tetragonal CaPd$_{4}$P$_{2}$ (space group P4$_{2}$/mnm, tetragonal); linear response in PBEsol; λ$_{e}$-ph: 0.47
cubic ordered Mg$_{0.25}$Cd$_{0.75}$S (space group P$\bar{4}$3m, cubic); HSEsol; volume: 24.0 Å^3/atom